| formula | system | method | net Hirshfeld charge on the Ru atom [e] | Hirshfeld net atomic charge of the lone H substituent at the central Ru [e] | Hirshfeld charge of the N,N'-diisopropylacetamidinate ligand [e] | algebraically smallest Hirshfeld charge of an individual carbon monoxide ligand [e] | most positive Hirshfeld fragment charge of any coordinated CO [e] | Ru Hirshfeld spin population |
|---|---|---|---|---|---|---|---|---|
| gaseous RuH(iPr-amd)(CO)2⁻ | doublet, anion of: dicarbonyl(N,N'-diisopropylacetamidinato)hydridoruthenium | ωB97X-D3(BJ) | 0.22 | -0.14 | -0.47 | -0.31 | -0.29 | 0.55 |